Relaxed structures from a DFT study of Mn on Mo's site beside an adatom of H in free-standing monolayer 2H-MoSe2

They can include metastable forms and reference structures, such as a clean host or a free molecule. Learned potentials proposed many of the starting structures, and made any amorphous part.

A slab (HMnMo35Se72, charge -2, net moment 6 μB), relaxed in r2SCAN+rVV10:
109
Lattice="19.822 0 0 -9.911 17.1663 0 0 0 19" pbc="T T F"
Se -8.095 16.09 7.612
Se 3.308 1.908 7.719
Se 6.625 1.903 7.744
Se -0.026 2.055 7.697
Se 1.657 4.831 7.726
Se 4.96 4.78 7.743
Se -1.671 4.864 7.719
Se -4.898 16.188 7.733
Se 9.929 1.902 7.773
Se 13.238 1.889 7.809
Se 14.877 4.746 7.796
Se 8.271 4.769 7.763
Se 11.577 4.758 7.787
Se 6.612 7.637 7.77
Se 9.914 7.631 7.783
Se 13.217 7.623 7.787
Se -3.313 7.65 7.775
Se -0.002 7.666 7.757
Se 3.305 7.656 7.751
Se -4.952 10.484 7.775
Se -1.652 10.498 7.768
Se 1.648 10.503 7.769
Se 4.947 10.495 7.782
Se 8.251 10.5 7.807
Se 11.555 10.492 7.795
Se -6.587 13.311 7.769
Se -3.288 13.336 7.762
Se 0.004 13.347 7.772
Se 3.299 13.344 7.809
Se 6.591 13.353 7.831
Se 9.87 13.367 7.84
Se -1.631 16.2 7.757
Se 1.649 16.201 7.791
Se 4.916 16.168 7.802
Se 16.559 1.834 7.876
Se 8.317 16.257 8.081
Mn 0.392 0.084 9.217
Mo 11.568 2.85 9.444
Mo 1.679 2.93 9.361
Mo 4.96 2.859 9.382
Mo 8.265 2.858 9.414
Mo -1.632 3.044 9.414
Mo 6.609 5.72 9.411
Mo 9.914 5.717 9.431
Mo 13.225 5.717 9.444
Mo -3.301 5.756 9.436
Mo -0.006 5.765 9.406
Mo 3.305 5.753 9.398
Mo -4.954 8.59 9.439
Mo -1.652 8.601 9.427
Mo 1.652 8.599 9.419
Mo 4.948 8.581 9.425
Mo 8.256 8.576 9.44
Mo 11.566 8.576 9.442
Mo -6.586 11.425 9.442
Mo -3.297 11.44 9.43
Mo -0.005 11.444 9.431
Mo 3.286 11.427 9.446
Mo -8.216 14.251 9.428
Mo -4.931 14.291 9.413
Mo -1.646 14.298 9.424
Mo 1.632 14.292 9.449
Mo -6.549 17.148 9.359
Mo -3.277 17.157 9.404
Mo -0.008 17.16 9.431
Mo 14.875 2.854 9.468
Mo 6.57 11.425 9.464
Mo 9.912 11.436 9.465
Mo 4.92 14.283 9.497
Mo 3.277 17.141 9.47
Mo 8.195 14.203 9.56
Mo 6.439 17.057 9.552
Se 3.292 1.899 11.012
Se 0 1.973 11.008
Se 4.946 4.758 11.048
Se 6.597 1.906 11.054
Se 9.9 1.905 11.086
Se 13.215 1.905 11.114
Se 16.589 1.907 11.086
Se 1.661 4.789 11.05
Se 8.252 4.761 11.073
Se 11.564 4.764 11.092
Se 14.881 4.772 11.104
Se -1.64 4.856 11.119
Se 0.007 7.649 11.076
Se 3.297 7.627 11.076
Se 6.599 7.613 11.08
Se 9.91 7.619 11.092
Se 13.22 7.625 11.097
Se -3.3 7.652 11.093
Se -4.942 10.49 11.1
Se -1.652 10.494 11.091
Se 1.634 10.481 11.094
Se 4.926 10.455 11.106
Se 8.251 10.472 11.106
Se 11.575 10.478 11.104
Se -6.573 13.338 11.089
Se -3.297 13.35 11.082
Se -0.019 13.342 11.096
Se 3.256 13.315 11.12
Se 9.955 13.337 11.128
Se -8.183 16.181 11.07
Se -4.941 16.216 11.052
Se -1.661 16.207 11.081
Se 1.606 16.201 11.107
H 9.214 16.88 11.12
Se 6.531 13.262 11.182
Se 4.816 16.16 11.212
Se 7.993 16.035 11.388

A slab (HMnMo35Se72, charge -2, net moment 4 μB), relaxed in HSE06:
109
Lattice="19.6876 0 0 -9.8438 17.05 0 0 0 19" pbc="T T F"
Se 3.307 1.909 7.239
Se 0.004 1.998 7.209
Se 1.65 4.794 7.226
Se -8.111 16.054 7.209
Se -4.867 16.081 7.227
Se 6.584 1.892 7.252
Se 9.857 1.891 7.27
Se 13.13 1.88 7.297
Se 16.401 1.858 7.322
Se 8.213 4.742 7.266
Se 11.493 4.734 7.28
Se 14.771 4.73 7.288
Se -1.649 4.775 7.251
Se 4.931 4.755 7.252
Se -3.283 7.586 7.273
Se -0.003 7.598 7.263
Se 3.281 7.599 7.259
Se 6.566 7.59 7.27
Se 9.847 7.586 7.28
Se 13.128 7.579 7.28
Se -4.915 10.413 7.273
Se -1.639 10.42 7.268
Se 1.636 10.425 7.27
Se 4.909 10.42 7.279
Se 8.194 10.43 7.297
Se 11.482 10.427 7.288
Se -6.533 13.234 7.251
Se -3.265 13.248 7.264
Se 0.003 13.254 7.27
Se 3.274 13.256 7.297
Se 6.533 13.25 7.301
Se 9.81 13.273 7.322
Se -1.622 16.092 7.259
Se 1.635 16.091 7.28
Se 4.898 16.082 7.301
Se 8.216 16.11 7.489
Mn 0.342 0.197 8.793
Mo 3.386 0.002 8.872
Mo 8.212 2.842 8.909
Mo 11.483 2.839 8.929
Mo 14.761 2.844 8.946
Mo -1.667 2.919 8.909
Mo 1.695 2.931 8.872
Mo 4.942 2.853 8.888
Mo -3.273 5.705 8.926
Mo 0.006 5.707 8.906
Mo 3.282 5.71 8.901
Mo 6.567 5.691 8.909
Mo 9.848 5.686 8.921
Mo 13.129 5.687 8.929
Mo -4.916 8.528 8.927
Mo -1.641 8.535 8.92
Mo 1.639 8.535 8.916
Mo 4.915 8.525 8.921
Mo 8.201 8.525 8.929
Mo 11.49 8.526 8.929
Mo 6.524 11.349 8.949
Mo -6.539 11.363 8.927
Mo -3.273 11.361 8.92
Mo -0.004 11.364 8.923
Mo 3.264 11.354 8.935
Mo 9.844 11.36 8.946
Mo -8.149 14.146 8.909
Mo -4.898 14.201 8.906
Mo -1.633 14.201 8.916
Mo 1.621 14.199 8.935
Mo -3.258 17.036 8.901
Mo -0.004 17.043 8.921
Mo 3.247 17.025 8.949
Mo 8.121 14.097 9.007
Mo 4.892 14.191 8.966
Mo 6.426 17.034 9.007
Se 0.027 1.905 10.492
Se 3.296 1.903 10.514
Se 6.565 1.893 10.545
Se 4.922 4.738 10.545
Se -8.181 16.121 10.491
Se 9.837 1.893 10.568
Se 13.113 1.893 10.586
Se 16.417 1.925 10.589
Se 8.201 4.735 10.56
Se 11.485 4.738 10.573
Se 14.772 4.749 10.579
Se -1.625 4.767 10.579
Se 1.652 4.761 10.559
Se -3.276 7.588 10.577
Se 0.002 7.585 10.564
Se 3.276 7.579 10.565
Se 6.558 7.572 10.568
Se 9.846 7.577 10.573
Se 13.13 7.58 10.577
Se -4.91 10.418 10.577
Se -1.641 10.419 10.574
Se 1.625 10.411 10.578
Se 4.893 10.393 10.589
Se 8.196 10.409 10.586
Se 11.499 10.417 10.579
Se 3.243 13.239 10.594
Se 6.492 13.191 10.644
Se -6.528 13.259 10.579
Se -3.273 13.259 10.564
Se -0.014 13.251 10.578
Se 9.877 13.254 10.589
Se -4.894 16.1 10.559
Se -1.642 16.097 10.565
Se 1.603 16.091 10.588
Se 4.826 16.076 10.644
Se 8.127 16.059 10.656
H 7.295 15.578 11.791

A slab (HMnMo35Se72, charge -2, net moment 4 μB), relaxed in HSE06:
109
Lattice="19.6876 0 0 -9.8438 17.05 0 0 0 19" pbc="T T F"
Se 3.309 1.91 7.7
Se 6.587 1.895 7.708
Se 9.862 1.893 7.728
Se 0.005 1.989 7.684
Se 8.217 4.744 7.722
Se 11.498 4.735 7.739
Se -1.648 4.767 7.716
Se 1.65 4.79 7.687
Se 4.935 4.757 7.708
Se -3.283 7.585 7.732
Se -0.003 7.596 7.721
Se 3.283 7.6 7.715
Se 6.57 7.594 7.728
Se 9.85 7.589 7.739
Se 13.129 7.58 7.74
Se -4.916 10.414 7.732
Se -1.639 10.42 7.725
Se 1.638 10.427 7.728
Se 4.912 10.425 7.74
Se -6.539 13.238 7.716
Se -3.267 13.25 7.721
Se 0.005 13.255 7.728
Se -8.118 16.059 7.683
Se -4.87 16.084 7.687
Se -1.62 16.093 7.715
Se 1.64 16.091 7.74
Se 16.406 1.844 7.802
Se 13.138 1.88 7.762
Se 14.775 4.725 7.752
Se 8.197 10.437 7.762
Se 11.48 10.433 7.752
Se 3.28 13.26 7.765
Se 6.539 13.26 7.781
Se 9.801 13.285 7.802
Se 4.909 16.083 7.781
Se 8.211 16.107 7.973
Mo 3.387 0.008 9.336
Mn 0.322 0.185 9.269
Mo 1.701 2.929 9.336
Mo 4.946 2.855 9.346
Mo 8.216 2.844 9.365
Mo 11.486 2.841 9.389
Mo 14.765 2.844 9.416
Mo -1.665 2.917 9.382
Mo -3.271 5.705 9.389
Mo 0.007 5.706 9.366
Mo 3.284 5.711 9.357
Mo 6.571 5.693 9.365
Mo 9.851 5.687 9.379
Mo 13.132 5.688 9.39
Mo -4.915 8.529 9.386
Mo -1.64 8.535 9.378
Mo 1.64 8.535 9.372
Mo 4.916 8.525 9.378
Mo 8.203 8.527 9.389
Mo 11.492 8.528 9.39
Mo 6.524 11.348 9.415
Mo -6.538 11.364 9.389
Mo -3.273 11.362 9.378
Mo -0.004 11.364 9.38
Mo 3.264 11.353 9.395
Mo 9.846 11.365 9.416
Mo -8.149 14.149 9.381
Mo -4.899 14.203 9.366
Mo -1.632 14.202 9.372
Mo 1.621 14.199 9.395
Mo 4.892 14.191 9.443
Mo -3.256 17.039 9.357
Mo -0.003 17.044 9.378
Mo 3.246 17.026 9.415
Mo 8.121 14.106 9.5
Mo 6.433 17.03 9.5
Se 0.034 1.929 10.967
Se 3.305 1.908 10.978
Se 6.57 1.895 11.002
Se 9.838 1.894 11.025
Se 4.927 4.741 11.002
Se 8.204 4.736 11.016
Se 11.486 4.739 11.033
Se -1.624 4.772 11.044
Se 1.657 4.765 11.018
Se 14.773 4.753 11.044
Se -3.274 7.591 11.037
Se 0.004 7.586 11.022
Se 3.277 7.579 11.021
Se 6.56 7.572 11.025
Se 9.848 7.577 11.033
Se 13.132 7.581 11.037
Se -4.906 10.419 11.037
Se -1.64 10.42 11.031
Se 1.624 10.41 11.036
Se 4.891 10.388 11.049
Se 11.503 10.417 11.044
Se -6.522 13.257 11.044
Se -3.271 13.259 11.022
Se -0.017 13.251 11.036
Se -8.155 16.115 10.968
Se -4.888 16.102 11.018
Se -1.642 16.098 11.021
Se 1.598 16.091 11.049
Se 13.112 1.895 11.05
Se 16.419 1.926 11.067
Se 8.197 10.407 11.05
Se 3.236 13.235 11.059
Se 6.479 13.172 11.124
Se 9.878 13.256 11.067
Se 4.803 16.075 11.124
H 9.203 16.681 11.172
Se 7.915 15.936 11.317

A slab (HMnMo35Se72, charge -2, net moment 2 μB), relaxed in HSE06:
109
Lattice="19.6876 0 0 -9.8438 17.05 0 0 0 19" pbc="T T F"
Se 6.563 1.881 7.244
Se -0.038 2.051 7.185
Se 4.911 4.742 7.244
Se -1.663 4.809 7.248
Se 1.634 4.858 7.189
Se -6.512 13.205 7.249
Se -8.087 15.992 7.184
Se -4.82 16.036 7.189
Se 3.242 1.871 7.258
Se 9.849 1.889 7.27
Se 13.124 1.886 7.303
Se 16.381 1.867 7.326
Se 8.2 4.734 7.266
Se 11.484 4.732 7.282
Se 14.763 4.738 7.293
Se -3.285 7.6 7.275
Se -0.005 7.628 7.26
Se 3.287 7.615 7.26
Se 6.561 7.584 7.27
Se 9.841 7.578 7.282
Se 13.124 7.577 7.285
Se -4.905 10.405 7.275
Se -1.625 10.428 7.269
Se 1.651 10.441 7.272
Se 4.924 10.434 7.283
Se 8.196 10.422 7.303
Se 11.485 10.415 7.293
Se -3.24 13.231 7.26
Se 0.024 13.259 7.272
Se 3.3 13.271 7.306
Se 6.566 13.272 7.32
Se 9.808 13.25 7.325
Se -1.605 16.088 7.26
Se 1.654 16.097 7.283
Se 4.933 16.098 7.319
Se 8.326 16.173 7.573
Mn 0.463 0.267 8.736
Mo 4.917 2.838 8.873
Mo 8.193 2.83 8.905
Mo 11.472 2.84 8.933
Mo 1.604 3.028 8.851
Mo 17.981 2.952 8.907
Mo -3.282 5.724 8.93
Mo 0.001 5.742 8.902
Mo 3.273 5.716 8.894
Mo 6.548 5.68 8.906
Mo 9.837 5.679 8.923
Mo 13.119 5.687 8.933
Mo -4.917 8.528 8.932
Mo -1.64 8.55 8.923
Mo 4.921 8.533 8.921
Mo 8.196 8.514 8.933
Mo 11.485 8.517 8.933
Mo 1.643 8.551 8.916
Mo -6.528 11.346 8.93
Mo -3.26 11.354 8.923
Mo 0.011 11.373 8.926
Mo 3.28 11.365 8.939
Mo 11.543 14.096 8.908
Mo -4.871 14.18 8.902
Mo -1.617 14.196 8.916
Mo 1.639 14.208 8.939
Mo -6.419 16.924 8.851
Mo -3.257 17.026 8.894
Mo 0.007 17.044 8.921
Mo 16.302 0.01 9.03
Mo 14.749 2.854 8.953
Mo 9.847 11.345 8.953
Mo 6.539 11.357 8.955
Mo 8.163 14.112 9.03
Mo 4.918 14.205 8.978
Mo 3.262 17.033 8.955
Se -0.008 1.919 10.46
Se 3.225 1.861 10.451
Se 6.533 1.884 10.536
Se 4.898 4.715 10.536
Se -8.186 16.084 10.461
Se 9.823 1.892 10.569
Se 13.104 1.899 10.591
Se 16.404 1.95 10.605
Se 8.183 4.724 10.555
Se 11.473 4.736 10.577
Se -1.632 4.797 10.58
Se 1.636 4.804 10.576
Se 14.764 4.761 10.584
Se -3.276 7.601 10.583
Se 0.003 7.609 10.567
Se 3.28 7.586 10.56
Se 6.55 7.56 10.569
Se 9.838 7.567 10.577
Se 13.126 7.578 10.582
Se -4.899 10.413 10.583
Se -1.627 10.427 10.58
Se 1.64 10.423 10.582
Se 4.906 10.4 10.592
Se 8.197 10.397 10.591
Se 11.505 10.404 10.584
Se -6.506 13.238 10.579
Se -3.253 13.248 10.567
Se 9.891 13.229 10.606
Se 0.003 13.258 10.582
Se 3.263 13.25 10.599
Se -4.865 16.064 10.576
Se -1.634 16.097 10.56
Se 1.616 16.098 10.592
Se 6.517 13.201 10.652
Se 4.846 16.092 10.653
Se 8.155 16.074 10.701
H 7.299 15.585 11.816

A slab (HMnMo35Se72, charge -2, net moment 6 μB), relaxed in HSE06:
109
Lattice="19.6876 0 0 -9.8438 17.05 0 0 0 19" pbc="T T F"
Se 3.312 1.915 7.22
Se 6.59 1.893 7.248
Se 0.009 2.057 7.163
Se -1.648 4.845 7.195
Se 1.655 4.813 7.217
Se 4.936 4.759 7.247
Se -8.099 16.044 7.185
Se -4.851 16.074 7.212
Se 9.862 1.888 7.272
Se 13.143 1.869 7.301
Se 8.219 4.739 7.266
Se 11.5 4.727 7.283
Se 14.779 4.718 7.284
Se -3.289 7.601 7.271
Se 0.002 7.622 7.256
Se 3.285 7.605 7.257
Se 6.57 7.589 7.273
Se 9.848 7.582 7.282
Se 13.128 7.575 7.279
Se -4.919 10.417 7.271
Se -1.641 10.428 7.266
Se 1.634 10.43 7.272
Se 4.907 10.416 7.286
Se 8.193 10.427 7.307
Se 11.478 10.423 7.292
Se -6.536 13.231 7.251
Se -3.265 13.247 7.262
Se 3.264 13.244 7.308
Se 6.522 13.242 7.319
Se 0.001 13.254 7.273
Se 9.801 13.271 7.339
Se 4.862 16.045 7.286
Se -1.619 16.091 7.258
Se 1.632 16.087 7.291
Se 16.444 1.814 7.362
Se 8.221 16.111 7.555
Mn 0.384 0.198 8.748
Mo 1.692 2.938 8.848
Mo -6.443 17.048 8.849
Mo 8.217 2.84 8.908
Mo 11.492 2.829 8.932
Mo 14.766 2.838 8.944
Mo 4.943 2.854 8.878
Mo -1.627 3.048 8.886
Mo -3.27 5.714 8.919
Mo 0.003 5.732 8.893
Mo 3.286 5.716 8.896
Mo 6.572 5.687 8.909
Mo 9.853 5.681 8.923
Mo 13.14 5.682 8.928
Mo -4.922 8.534 8.926
Mo -1.641 8.545 8.917
Mo 1.642 8.542 8.915
Mo 4.916 8.52 8.925
Mo 8.203 8.518 8.935
Mo 11.492 8.519 8.931
Mo 3.258 11.345 8.943
Mo -6.541 11.362 8.928
Mo -3.276 11.362 8.92
Mo -0.009 11.366 8.926
Mo -8.145 14.144 8.915
Mo -4.899 14.2 8.902
Mo -1.635 14.202 8.917
Mo 1.614 14.192 8.944
Mo -3.257 17.035 8.896
Mo -0.009 17.043 8.925
Mo 6.517 11.338 8.961
Mo 9.845 11.354 8.956
Mo 8.106 14.073 9.036
Mo 4.871 14.175 8.986
Mo 6.351 16.929 9.033
Mo 3.247 17.018 8.962
Se 0.011 1.902 10.434
Se 3.289 1.901 10.494
Se 6.563 1.893 10.539
Se 16.467 1.904 10.548
Se 4.922 4.734 10.54
Se 1.65 4.765 10.541
Se -8.18 16.12 10.483
Se 9.839 1.892 10.571
Se 13.128 1.892 10.591
Se 8.205 4.731 10.56
Se 11.494 4.733 10.572
Se 14.785 4.74 10.576
Se -1.619 4.824 10.605
Se -3.28 7.597 10.571
Se 0.005 7.599 10.561
Se 3.275 7.577 10.567
Se 6.56 7.565 10.571
Se 9.85 7.57 10.577
Se 13.134 7.574 10.578
Se -4.911 10.421 10.579
Se -1.646 10.422 10.576
Se 1.618 10.409 10.584
Se 4.888 10.38 10.598
Se 8.196 10.401 10.594
Se 11.503 10.41 10.584
Se -0.024 13.25 10.584
Se 3.224 13.22 10.609
Se 9.883 13.245 10.601
Se -6.524 13.257 10.58
Se -3.277 13.26 10.563
Se -4.897 16.101 10.553
Se -1.649 16.098 10.567
Se 1.591 16.089 10.595
Se 6.474 13.167 10.666
Se 4.777 16.039 10.702
Se 8.103 16.024 10.688
H 7.293 15.54 11.837

A slab (HMnMo35Se72, charge -2, net moment 6 μB), relaxed in HSE06:
109
Lattice="19.6876 0 0 -9.8438 17.05 0 0 0 19" pbc="T T F"
Se -8.017 15.97 7.621
Se 3.287 1.896 7.737
Se -0.028 2.067 7.708
Se -1.661 4.845 7.731
Se 1.65 4.81 7.737
Se -4.854 16.076 7.747
Se 6.584 1.891 7.758
Se 9.863 1.891 7.788
Se 13.149 1.878 7.824
Se 8.218 4.739 7.777
Se 11.5 4.728 7.802
Se 14.777 4.718 7.811
Se 4.93 4.751 7.756
Se -3.29 7.604 7.79
Se 0 7.621 7.77
Se 3.285 7.608 7.763
Se 6.57 7.587 7.782
Se 9.85 7.581 7.797
Se 13.129 7.574 7.802
Se -4.913 10.413 7.79
Se -1.638 10.429 7.782
Se 1.638 10.434 7.782
Se 4.913 10.423 7.794
Se 8.198 10.431 7.82
Se 11.481 10.422 7.809
Se -6.527 13.213 7.778
Se -3.259 13.246 7.776
Se 0.006 13.258 7.786
Se 3.274 13.253 7.822
Se 6.537 13.256 7.84
Se -1.616 16.091 7.771
Se 1.637 16.093 7.805
Se 4.874 16.057 7.812
Se 16.449 1.824 7.897
Se 9.806 13.281 7.86
Se 8.229 16.132 8.066
Mn 0.374 0.083 9.232
Mo 4.93 2.843 9.388
Mo 8.211 2.841 9.421
Mo 1.671 2.926 9.367
Mo -1.618 3.042 9.422
Mo -3.279 5.724 9.444
Mo -0.003 5.737 9.413
Mo 3.287 5.72 9.403
Mo 6.567 5.684 9.417
Mo 9.849 5.68 9.438
Mo -4.919 8.534 9.447
Mo -1.638 8.547 9.434
Mo 1.644 8.544 9.425
Mo 4.917 8.523 9.431
Mo 8.203 8.519 9.446
Mo 11.49 8.519 9.45
Mo -6.535 11.345 9.449
Mo -3.27 11.363 9.438
Mo -0.003 11.369 9.438
Mo -8.134 14.148 9.433
Mo -4.888 14.191 9.421
Mo -1.631 14.202 9.432
Mo -6.487 17.028 9.368
Mo -3.249 17.041 9.411
Mo -0.006 17.045 9.439
Mo 11.491 2.833 9.451
Mo 14.772 2.84 9.475
Mo 13.136 5.681 9.452
Mo 3.264 11.35 9.452
Mo 6.525 11.344 9.47
Mo 9.849 11.357 9.471
Mo 1.621 14.197 9.456
Mo 4.88 14.184 9.503
Mo 3.251 17.026 9.478
Mo 8.122 14.102 9.563
Mo 6.382 16.938 9.558
Se 3.271 1.888 11.006
Se 0.007 1.99 11.02
Se 4.915 4.729 11.047
Se 1.655 4.768 11.049
Se 6.554 1.896 11.053
Se 9.834 1.894 11.086
Se 13.126 1.894 11.113
Se 16.481 1.899 11.081
Se 8.198 4.731 11.073
Se 11.487 4.734 11.092
Se 14.782 4.744 11.104
Se -1.628 4.838 11.122
Se -3.276 7.605 11.094
Se 0.01 7.603 11.076
Se 3.278 7.579 11.074
Se 6.557 7.563 11.079
Se 9.844 7.57 11.092
Se 13.132 7.576 11.098
Se -4.904 10.418 11.101
Se -1.637 10.425 11.092
Se 1.625 10.411 11.094
Se 4.893 10.383 11.105
Se 8.198 10.402 11.105
Se 11.5 10.409 11.104
Se -6.516 13.242 11.094
Se 3.231 13.224 11.12
Se -3.268 13.259 11.084
Se -0.017 13.252 11.097
Se 9.891 13.252 11.119
Se -8.103 16.063 11.083
Se -4.896 16.105 11.054
Se -1.645 16.099 11.082
Se 1.594 16.092 11.108
Se 6.479 13.165 11.183
Se 4.775 16.048 11.215
H 9.155 16.756 11.167
Se 7.924 15.921 11.379

A slab (HMnMo35Se72, charge -2, net moment 2 μB), relaxed in HSE06:
109
Lattice="19.6876 0 0 -9.8438 17.05 0 0 0 19" pbc="T T F"
Se 6.56 1.88 7.248
Se -0.039 2.039 7.203
Se 4.908 4.74 7.248
Se -1.666 4.811 7.246
Se 1.631 4.852 7.194
Se -8.091 15.999 7.179
Se -4.825 16.036 7.19
Se 3.243 1.867 7.262
Se 9.847 1.887 7.273
Se 13.123 1.882 7.306
Se 16.383 1.861 7.332
Se 8.197 4.731 7.27
Se 11.482 4.729 7.285
Se 14.761 4.734 7.295
Se -3.291 7.601 7.277
Se -0.009 7.627 7.263
Se 3.282 7.613 7.262
Se 6.557 7.581 7.273
Se 9.838 7.575 7.284
Se 13.12 7.574 7.286
Se -4.914 10.408 7.277
Se -1.632 10.428 7.271
Se 1.646 10.439 7.274
Se 4.919 10.431 7.285
Se 8.19 10.418 7.305
Se 11.48 10.413 7.296
Se -6.528 13.214 7.256
Se -3.248 13.232 7.263
Se 9.808 13.244 7.325
Se 0.018 13.258 7.274
Se 3.295 13.268 7.309
Se 6.565 13.269 7.326
Se -1.61 16.087 7.263
Se 1.649 16.094 7.286
Se 4.924 16.092 7.32
Se 8.32 16.167 7.578
Mn 0.472 0.244 8.75
Mo 4.915 2.837 8.878
Mo 8.192 2.827 8.909
Mo 11.47 2.837 8.936
Mo -1.703 2.961 8.91
Mo 1.605 3.022 8.856
Mo -3.285 5.724 8.931
Mo -0.004 5.741 8.904
Mo 3.27 5.714 8.897
Mo 6.545 5.677 8.909
Mo 9.834 5.676 8.926
Mo 13.117 5.685 8.935
Mo -4.924 8.529 8.933
Mo -1.645 8.55 8.925
Mo 1.638 8.55 8.918
Mo 4.917 8.531 8.924
Mo 8.193 8.511 8.935
Mo 11.482 8.514 8.936
Mo -6.538 11.35 8.933
Mo -3.267 11.355 8.925
Mo 0.004 11.372 8.928
Mo 3.275 11.362 8.942
Mo 11.524 14.105 8.914
Mo -4.879 14.183 8.905
Mo -1.623 14.195 8.919
Mo 1.634 14.205 8.942
Mo -6.42 16.92 8.857
Mo -3.262 17.024 8.897
Mo 0.002 17.042 8.925
Mo 14.748 2.851 8.956
Mo 9.841 11.342 8.956
Mo 6.535 11.353 8.958
Mo 8.17 14.104 9.035
Mo 4.913 14.201 8.982
Mo 3.257 17.029 8.959
Mo 6.449 17.046 9.034
Se -0.012 1.918 10.461
Se 3.226 1.859 10.457
Se 6.532 1.882 10.539
Se 4.895 4.714 10.539
Se -8.185 16.09 10.484
Se 9.821 1.889 10.572
Se 13.103 1.897 10.595
Se 16.406 1.945 10.604
Se 8.181 4.722 10.558
Se 11.471 4.733 10.579
Se -1.635 4.801 10.585
Se 1.632 4.801 10.578
Se 14.763 4.758 10.586
Se -3.281 7.601 10.584
Se -0.002 7.608 10.568
Se 3.275 7.584 10.563
Se 6.546 7.557 10.571
Se 9.836 7.564 10.58
Se 13.123 7.575 10.584
Se -4.908 10.415 10.585
Se -1.634 10.427 10.581
Se 1.633 10.421 10.584
Se 4.901 10.397 10.595
Se 8.192 10.393 10.595
Se 11.5 10.401 10.587
Se -6.519 13.245 10.579
Se -3.26 13.248 10.569
Se 3.258 13.246 10.602
Se 9.89 13.221 10.612
Se -0.004 13.256 10.584
Se -4.869 16.063 10.583
Se -1.639 16.095 10.564
Se 1.611 16.095 10.596
Se 6.516 13.197 10.653
Se 4.839 16.085 10.66
Se 8.153 16.069 10.699
H 7.31 15.577 11.821

A slab (HMnMo35Se72, net moment 2 μB), relaxed in r2SCAN+rVV10:
109
Lattice="19.822 0 0 -9.911 17.1663 0 0 0 19" pbc="T T F"
Se 3.342 1.913 7.835
Se 6.62 1.906 7.845
Se 9.904 1.909 7.841
Se 13.184 1.913 7.841
Se 16.437 1.95 7.802
Se -1.648 4.735 7.834
Se 1.65 4.751 7.832
Se 4.957 4.777 7.847
Se 8.255 4.775 7.844
Se 11.551 4.779 7.843
Se 14.848 4.789 7.843
Se -3.3 7.616 7.845
Se 0.001 7.608 7.85
Se 3.302 7.624 7.842
Se 6.606 7.637 7.843
Se 9.906 7.64 7.845
Se 13.209 7.641 7.842
Se -4.948 10.484 7.845
Se -1.645 10.478 7.843
Se 1.654 10.482 7.843
Se 4.953 10.489 7.843
Se 8.259 10.501 7.845
Se 11.565 10.5 7.844
Se -6.582 13.346 7.835
Se -3.288 13.343 7.845
Se 0.007 13.344 7.843
Se 3.304 13.352 7.845
Se 6.592 13.351 7.831
Se -4.926 16.203 7.832
Se -1.639 16.207 7.842
Se 1.653 16.212 7.842
Se 4.95 16.218 7.83
Se 0.029 1.792 7.92
Se 9.919 13.367 7.851
Se -8.236 16.222 7.883
Se 8.276 16.214 7.883
Mo 3.387 0.031 9.502
Mo 9.916 0 9.5
Mo 13.211 0.003 9.5
Mo 16.463 0.053 9.5
H 18.006 1.025 9.502
Mo 18.107 2.845 9.5
Mo 1.718 2.87 9.501
Mo 4.974 2.868 9.502
Mo 8.262 2.866 9.501
Mo 11.546 2.869 9.5
Mo 14.822 2.883 9.5
Mo -0.004 5.688 9.501
Mo 3.293 5.721 9.501
Mo 6.607 5.732 9.501
Mo 9.904 5.732 9.501
Mo 13.201 5.737 9.501
Mo 16.522 5.706 9.5
Mo -1.65 8.571 9.501
Mo 1.654 8.573 9.501
Mo 4.952 8.583 9.501
Mo 8.255 8.594 9.501
Mo 11.561 8.593 9.501
Mo 14.868 8.576 9.501
Mo -6.598 11.444 9.501
Mo -3.293 11.434 9.501
Mo 0.005 11.435 9.501
Mo 3.304 11.441 9.5
Mo 6.601 11.451 9.501
Mo 9.913 11.453 9.501
Mo -8.214 14.287 9.501
Mo -4.939 14.3 9.501
Mo -1.638 14.3 9.501
Mo 1.654 14.305 9.5
Mo 4.957 14.315 9.5
Mo 8.226 14.282 9.5
Mn 9.963 17.019 9.501
Mo -3.286 17.155 9.501
Se 0.028 1.792 11.081
Se -8.237 16.222 11.119
Se 8.276 16.214 11.117
Se 3.342 1.913 11.169
Se 6.62 1.906 11.158
Se 9.905 1.909 11.16
Se 13.184 1.913 11.159
Se 16.437 1.95 11.198
Se -1.649 4.735 11.168
Se 1.649 4.751 11.171
Se 4.957 4.777 11.157
Se 8.256 4.775 11.158
Se 11.551 4.778 11.158
Se 14.848 4.789 11.158
Se -3.3 7.616 11.156
Se 0.001 7.608 11.152
Se 3.302 7.624 11.16
Se 6.606 7.637 11.16
Se 9.907 7.64 11.158
Se 13.209 7.64 11.16
Se -4.947 10.484 11.157
Se -1.644 10.478 11.159
Se 1.654 10.482 11.158
Se 4.953 10.49 11.158
Se 8.258 10.501 11.157
Se 11.564 10.5 11.158
Se -6.582 13.346 11.168
Se -3.288 13.343 11.157
Se 0.008 13.344 11.158
Se 3.304 13.352 11.155
Se 6.592 13.352 11.169
Se 9.918 13.367 11.151
Se -4.926 16.203 11.172
Se -1.638 16.207 11.16
Se 1.653 16.212 11.158
Se 4.95 16.218 11.169
